{"formula": "InGaZnO₄ in a low-density amorphous state at 5.24 g/cm³", "case": "O atom (bonded to 2 Ga and 1 Zn at 1.84 to 1.95 Å), defect-free, quenched sample 3", "xc": "LAK on r²SCAN geometries", "remark": "such values missed their lab check; a learned potential made the glass", "electric quadrupole coupling constant C_Q of the O-17 nucleus [MHz]": 5.20}